{"formula": "PdNbTaS₆", "sg": "Cm, #8", "xc": "TM", "remark": "doubtful: it includes the strain energy of another functional's geometry", "energy relative to the composition-weighted average of Ta₂PdS₆ and Nb₂PdS₆ in their C2/m forms [meV/atom]": 0.071}